Computed values

| Compound | Space group | Method | Cell volume per atom [Å³/atom] |
|---|---|---|---|
| Fe$_{5}$PtPdNi | Imma, orthorhombic | DFT (PBEsol) | 12.2 |